Calculated properties

r2SCAN gives Bi$_3$O$_5$ [C2/m] an elastic constant C$_{11}$ of 141 GPa, an elastic constant C$_{12}$ of 16.7 GPa, an elastic constant C$_{13}$ of 38.7 GPa, an elastic constant C$_{22}$ of 153 GPa, an elastic constant C$_{23}$ of 23.8 GPa and an elastic constant C$_{33}$ of 163 GPa.
r2SCAN gives CaYCuSeS2 [Cmcm] a m$_e$* of 0.78 m_0.